Computed values

- aqueous conversion of [Ce(C2H3O3)(H2O)7]²⁺ (dodecahedral, doublet, ligand bound by 1 carboxyl O, protonated at alcohol O) to [Ce(C2H3O3)(H2O)6]²⁺ (dodecahedral, doublet, ligand bound by 1 alcohol OH and 1 carboxyl O, protonated at coordinated alcohol O), balanced by liquid water; ligand, in any protonation state: glycolate: LC-ωPBE-D3(BJ)/SMD//B3LYP-D4 with no outer waters (remark: not checked against measurements) standard ΔG at 25 °C -10.7 kJ mol⁻¹
- aqueous conversion of [Ti(C5H7O2)2(H2O)2]²⁺ (octahedral, singlet, ligand bound by 4 carbonyl O) to [Ti(C5H7O2)(C5H8O2)(OH)(H2O)]²⁺ (octahedral, singlet, ligand bound by 4 carbonyl O, protonated at C), balanced by liquid water; ligand, in any protonation state: acetylacetonate: ωB97M-V/SMD//B3LYP-D4 with 12 explicit outer waters and a learned potential's vibrations (remark: not checked against measurements; unsure by about 10 kJ/mol) standard ΔG at 25 °C 14.0 kJ mol⁻¹
- aqueous conversion of [Zr(C7H4O3)(H2O)6]²⁺ (square antiprismatic, singlet, ligand bound by 1 carboxyl O and 1 phenolic O) to [Zr(C7H5O3)(OH)(H2O)5]²⁺ (dodecahedral, singlet, ligand bound by 2 carboxyl O, protonated at phenolic O), balanced by liquid water; ligand, in any protonation state: salicylate: PBE0-D3(BJ)/SMD//B3LYP-D4 with no outer waters (remark: not checked against measurements) standard ΔG at 25 °C 7.0 kJ mol⁻¹
- aqueous conversion of [Y(C2H4NO2)2(H2O)4]⁺ (dodecahedral, singlet, ligand bound by 2 amine N and 2 carboxyl O) to [Y(C2H4NO2)2(H2O)5]⁺ (capped square antiprismatic, singlet, ligand bound by 2 amine N and 2 carboxyl O), balanced by liquid water; ligand, in any protonation state: glycinate: ωB97M-V/SMD//B3LYP-D4 with no outer waters (remark: not checked against measurements) standard ΔG at 25 °C 18.5 kJ mol⁻¹
- aqueous conversion of [Ba(C5H7O2)(H2O)7]⁺ (distorted capped square antiprismatic, singlet, ligand bound by 2 carbonyl O) to [Ba(C5H7O2)(H2O)5]⁺ (pentagonal bipyramidal, singlet, ligand bound by 2 carbonyl O), balanced by liquid water; ligand, in any protonation state: acetylacetonate: r2SCAN-D4/SMD//B3LYP-D4 with no outer waters (remark: not checked against measurements) standard ΔG at 25 °C -1.2 kJ mol⁻¹
- aqueous conversion of [Mg(C4H3O6)(H2O)4]⁻ (octahedral, singlet, ligand bound by 1 alcohol O and 1 alcohol OH, protonated at coordinated alcohol O) to [Mg(C4H3O6)(H2O)3]⁻ (octahedral, singlet, ligand bound by 1 alcohol O, 1 alcohol OH and 1 carboxyl O, protonated at coordinated alcohol O), balanced by liquid water; ligand, in any protonation state: L-tartrate: PBE0-D3(BJ)/SMD//B3LYP-D4 with no outer waters (remark: not checked against measurements) standard ΔG at 25 °C -4.8 kJ mol⁻¹
- aqueous conversion of [In(C6H18N4)(H2O)2]³⁺ (distorted octahedral, singlet, ligand bound by 4 amine N) to [In(C6H18N4)(H2O)3]³⁺ (capped trigonal prismatic, singlet, ligand bound by 4 amine N), balanced by liquid water; ligand, in any protonation state: triethylenetetramine: ωB97M-V/SMD//B3LYP-D4 with no outer waters (remark: not checked against measurements) standard ΔG at 25 °C 10.0 kJ mol⁻¹
- aqueous conversion of [Co(C3H4N2)2(OH)(H2O)2]⁺ (trigonal bipyramidal, quartet, ligand bound by 2 ring N, protonated at ring N ×2) to [Co(C3H4N2)2(OH)(H2O)]⁺ (tetrahedral, quartet, ligand bound by 2 ring N, protonated at ring N ×2), balanced by liquid water; ligand, in any protonation state: imidazole: LC-ωPBE-D3(BJ)/SMD//B3LYP-D4 with no outer waters (remark: not checked against measurements) standard ΔG at 25 °C -14.3 kJ mol⁻¹
- the aqueous conversion of [Cd(C10H12N2O8)(H2O)]²⁻ (distorted pentagonal bipyramidal, singlet, ligand bound by 2 amine N and 4 carboxyl O) to [Cd(C10H12N2O8)]²⁻ (octahedral, singlet, ligand bound by 2 amine N and 4 carboxyl O), balanced by liquid water; ligand, in any protonation state: ethylenediaminetetraacetate: LC-ωPBE-D3(BJ)/SMD//B3LYP-D4 with no outer waters (remark: not checked against measurements) standard ΔG at 25 °C -4.4 kJ mol⁻¹
- aqueous conversion of [Si(C3H2O4)2(OH)2]²⁻ (octahedral, singlet, ligand bound by 4 carboxyl O) to [Si(C3H2O4)(C3H3O4)(OH)3]²⁻ (trigonal bipyramidal, singlet, ligand bound by 2 carboxyl O, protonated at carboxyl O), balanced by liquid water; ligand, in any protonation state: malonate: PBE0-D3(BJ)/SMD//B3LYP-D4 with no outer waters (remark: not checked against measurements) standard ΔG at 25 °C 11.1 kJ mol⁻¹
- aqueous conversion of [Ti(C6H4O2)2(OH)2]²⁻ (distorted octahedral, singlet, ligand bound by 4 phenolic O) to [Ti(C6H4O2)(C6H5O2)(OH)3]²⁻ (octahedral, singlet, ligand bound by 3 phenolic O, protonated at phenolic O), balanced by liquid water; ligand, in any protonation state: catecholate: PBE0-D3(BJ)/SMD//B3LYP-D4 with no outer waters (remark: not checked against measurements) standard ΔG at 25 °C 32.6 kJ mol⁻¹
- the aqueous conversion of [WO2(C6H5O3)(OH)2]⁻ (distorted octahedral, singlet, ligand bound by 1 carbonyl O and 1 phenolic O) to [WO3(C6H5O3)]⁻ (trigonal bipyramidal, singlet, ligand bound by 1 carbonyl O and 1 phenolic O), balanced by liquid water; ligand, in any protonation state: maltolate: LC-ωPBE-D3(BJ)/SMD//B3LYP-D4 with no outer waters (remark: not checked against measurements) standard ΔG at 25 °C 5.1 kJ mol⁻¹
- the aqueous conversion of [Ce(C3H6NO2)(H2O)6]²⁺ (distorted dodecahedral, doublet, ligand bound by 2 carboxyl O) to [Ce(C3H6NO2)(H2O)7]²⁺ (capped square antiprismatic, doublet, ligand bound by 2 carboxyl O), balanced by liquid water; ligand, in any protonation state: β-alaninate: LC-ωPBE-D3(BJ)/SMD//B3LYP-D4 with no outer waters (remark: not checked against measurements) standard ΔG at 25 °C 6.1 kJ mol⁻¹
- aqueous conversion of [Cr(C2H8NO)(OH)(H2O)4]³⁺ (octahedral, quartet, ligand bound by 1 alcohol OH, protonated at amine N and coordinated alcohol O) to [Cr(C2H7NO)(H2O)5]³⁺ (octahedral, quartet, ligand bound by 1 alcohol O, protonated at amine N), balanced by liquid water; ligand, in any protonation state: ethanolamine: LC-ωPBE-D3(BJ)/SMD//B3LYP-D4 with no outer waters (remark: not checked against measurements) standard ΔG at 25 °C -0.6 kJ mol⁻¹
- aqueous conversion of [Bi(C2H4NO2)(OH)(H2O)3]⁺ (pentagonal pyramidal, singlet, ligand bound by 1 amine N and 1 carboxyl O) to [Bi(C2H4NO2)(OH)(H2O)2]⁺ (square pyramidal, singlet, ligand bound by 1 amine N and 1 carboxyl O), balanced by liquid water; ligand, in any protonation state: glycinate: r2SCAN-D4/SMD//B3LYP-D4 with no outer waters (remark: not checked against measurements) standard ΔG at 25 °C -2.9 kJ mol⁻¹
- aqueous conversion of [In(C3H4N2)3(H2O)3]³⁺ (octahedral, singlet, ligand bound by 3 ring N, protonated at ring N ×3) to [In(C3H4N2)3(H2O)2]³⁺ (trigonal bipyramidal, singlet, ligand bound by 3 ring N, protonated at ring N ×3), balanced by liquid water; ligand, in any protonation state: imidazole: LC-ωPBE-D3(BJ)/SMD//B3LYP-D4 with no outer waters (remark: not checked against measurements) standard ΔG at 25 °C 12.9 kJ mol⁻¹
- the aqueous conversion of [Co(C2H2N3)(C2H3N3)(H2O)4]⁺ (octahedral, quartet, ligand bound by 2 ring N, protonated at ring N) to [Co(C2H3N3)2(OH)(H2O)]⁺ (tetrahedral, quartet, ligand bound by 2 ring N, protonated at ring N ×2), balanced by liquid water; ligand, in any protonation state: 1,2,4-triazole: ωB97M-V/SMD//B3LYP-D4 with no outer waters (remark: not checked against measurements) standard ΔG at 25 °C 20.6 kJ mol⁻¹
- aqueous conversion of [Ce(C2H3O2)2(H2O)6]²⁺ (bicapped square antiprismatic, singlet, ligand bound by 4 carboxyl O) to [Ce(C2H3O2)2(H2O)5]²⁺ (capped square antiprismatic, singlet, ligand bound by 4 carboxyl O), balanced by liquid water; ligand, in any protonation state: acetate: LC-ωPBE-D3(BJ)/SMD//B3LYP-D4 with no outer waters (remark: not checked against measurements) standard ΔG at 25 °C -13.9 kJ mol⁻¹
- aqueous conversion of [Ag(C3H2O4)2]³⁻ (linear, singlet, ligand bound by 2 carboxyl O) to [Ag(C3H2O4)2]³⁻ (seesaw, singlet, ligand bound by 4 carboxyl O), ligand, in any protonation state: malonate: PBE0-D3(BJ)/SMD//B3LYP-D4 with no outer waters (remark: not checked against measurements) standard ΔG at 25 °C 7.9 kJ mol⁻¹
- aqueous conversion of [Sb(C6H4O7)(H2O)2]⁻ (square pyramidal, singlet, ligand bound by 1 alcohol O and 2 carboxyl O) to [Sb(C6H5O7)(OH)(H2O)]⁻ (square pyramidal, singlet, ligand bound by 1 alcohol O and 2 carboxyl O, protonated at carboxyl O), balanced by liquid water; ligand, in any protonation state: citrate: ωB97M-V/SMD//B3LYP-D4 with 12 explicit outer waters and a learned potential's vibrations (remark: not checked against measurements; unsure by about 10 kJ/mol) standard ΔG at 25 °C 2.0 kJ mol⁻¹
- aqueous conversion of [Mg(C6H6O7)(H2O)3] (octahedral, singlet, ligand bound by 1 alcohol OH and 2 carboxyl O, protonated at carboxyl O and coordinated alcohol O) to [Mg(C6H6O7)(H2O)5] (octahedral, singlet, ligand bound by 1 carboxyl O, protonated at alcohol O and carboxyl O), balanced by liquid water; ligand, in any protonation state: citrate: PBE0-D3(BJ)/SMD//B3LYP-D4 with no outer waters (remark: not checked against measurements) standard ΔG at 25 °C 32.0 kJ mol⁻¹
- the aqueous conversion of [Sc(C2H4NO2)(OH)(H2O)4]⁺ (pentagonal bipyramidal, singlet, ligand bound by 1 amine N and 1 carboxyl O) to [Sc(C2H5NO2)(OH)2(H2O)3]⁺ (octahedral, singlet, ligand bound by 1 carboxyl O, protonated at amine N), balanced by liquid water; ligand, in any protonation state: glycinate: ωB97M-V/SMD//B3LYP-D4 with no outer waters (remark: not checked against measurements) standard ΔG at 25 °C 10.2 kJ mol⁻¹
- aqueous conversion of [Zr(C6H10NO4)(OH)(H2O)2] (capped octahedral, singlet, ligand bound by 2 alcohol O, 1 amine N and 1 carboxyl O) to [Zr(C6H11NO4)(OH)2] (octahedral, singlet, ligand bound by 1 alcohol O, 1 alcohol OH, 1 amine N and 1 carboxyl O, protonated at coordinated alcohol O), balanced by liquid water; ligand, in any protonation state: bicinate: PBE0-D3(BJ)/SMD//B3LYP-D4 with no outer waters (remark: not checked against measurements) standard ΔG at 25 °C -10.6 kJ mol⁻¹
- aqueous conversion of [Sc(C4H3O6)(H2O)4] (distorted capped trigonal prismatic, singlet, ligand bound by 1 alcohol O and 2 carboxyl O, protonated at alcohol O) to [Sc(C4H4O6)(OH)(H2O)2] (octahedral, singlet, ligand bound by 1 alcohol OH and 2 carboxyl O, protonated at alcohol O and coordinated alcohol O), balanced by liquid water; ligand, in any protonation state: L-tartrate: ωB97M-V/SMD//B3LYP-D4 with no outer waters (remark: not checked against measurements) standard ΔG at 25 °C 1.7 kJ mol⁻¹
- aqueous conversion of [Co(H2PO4)2(H2O)4]⁺ (octahedral, singlet, ligand bound by 2 phosphoryl O, protonated at phosphoryl O ×4) to [Co(H2PO4)(H3PO4)(OH)(H2O)2]⁺ (trigonal bipyramidal, quintet, ligand bound by 2 phosphoryl O, protonated at phosphoryl O ×5), balanced by liquid water; ligand, in any protonation state: phosphate: ωB97M-V/SMD//B3LYP-D4 with no outer waters (remark: not checked against measurements) standard ΔG at 25 °C 49.1 kJ mol⁻¹
- aqueous conversion of [Bi(HSO4)(H2O)7]²⁺ (dodecahedral, singlet, ligand bound by 1 sulfuryl O, protonated at sulfuryl O) to [Bi(HSO4)(H2O)6]²⁺ (square antiprismatic, singlet, ligand bound by 2 sulfuryl O, protonated at sulfuryl O), balanced by liquid water; ligand, in any protonation state: sulfate: PBE0-D3(BJ)/SMD//B3LYP-D4 with no outer waters (remark: not checked against measurements) standard ΔG at 25 °C 8.0 kJ mol⁻¹
- aqueous conversion of [Fe(C2H3O2)2(H2O)4] (octahedral, quintet, ligand bound by 2 carboxyl O) to [Fe(C2H3O2)2(H2O)3] (octahedral, quintet, ligand bound by 3 carboxyl O), balanced by liquid water; ligand, in any protonation state: acetate: r2SCAN-D4/SMD//B3LYP-D4 with no outer waters (remark: not checked against measurements) standard ΔG at 25 °C -0.5 kJ mol⁻¹
- aqueous conversion of [Fe(C3H4N2)2(H2O)4]²⁺ (octahedral, quintet, ligand bound by 2 ring N, protonated at ring N ×2) to [Fe(C3H4N2)2(H2O)3]²⁺ (trigonal bipyramidal, quintet, ligand bound by 2 ring N, protonated at ring N ×2), balanced by liquid water; ligand, in any protonation state: pyrazole: ωB97M-V/SMD//B3LYP-D4 with no outer waters (remark: not checked against measurements) standard ΔG at 25 °C 5.5 kJ mol⁻¹
- aqueous conversion of [Mn(SO4)(OH)(H2O)4]⁻ (distorted octahedral, sextet, ligand bound by 1 sulfuryl O) to [Mn(SO4)(OH)(H2O)3]⁻ (trigonal bipyramidal, sextet, ligand bound by 1 sulfuryl O), balanced by liquid water; ligand, in any protonation state: sulfate: ωB97M-V/SMD//B3LYP-D4 with no outer waters (remark: not checked against measurements) standard ΔG at 25 °C -7.4 kJ mol⁻¹
- aqueous conversion of [Fe(H3SiO4)(OH)(H2O)4] (octahedral, quintet, ligand bound by 1 O, protonated at O ×3) to [Fe(H3SiO4)(OH)(H2O)3] (square pyramidal, quintet, ligand bound by 1 O, protonated at O ×3), balanced by liquid water; ligand, in any protonation state: silicate: PBE0-D3(BJ)/SMD//B3LYP-D4 with no outer waters (remark: not checked against measurements) standard ΔG at 25 °C -9.2 kJ mol⁻¹
- aqueous conversion of [Hf(C6H5O3)(OH)(H2O)4]²⁺ (pentagonal bipyramidal, singlet, ligand bound by 1 carbonyl O and 1 phenolic O) to [Hf(C6H5O3)(OH)(H2O)5]²⁺ (dodecahedral, singlet, ligand bound by 1 carbonyl O and 1 phenolic O), balanced by liquid water; ligand, in any protonation state: maltolate: PBE0-D3(BJ)/SMD//B3LYP-D4 with no outer waters (remark: not checked against measurements) standard ΔG at 25 °C 23.3 kJ mol⁻¹
- the aqueous conversion of [In(CN)(H2O)5]²⁺ (octahedral, singlet, ligand bound by 1 C) to [In(CN)(H2O)6]²⁺ (pentagonal bipyramidal, singlet, ligand bound by 1 C), balanced by liquid water; ligand, in any protonation state: cyanide: ωB97M-V/SMD//B3LYP-D4 with no outer waters (remark: not checked against measurements) standard ΔG at 25 °C 16.9 kJ mol⁻¹